The (010) surface of Ti6RuCu5 [Cmm2] (6.5 Å film) was studied in DFT-PBEsol, where its density of electronic states g(E) within roughly 0.2 eV on either side of the Fermi level equals 0.826 states/eV per atom.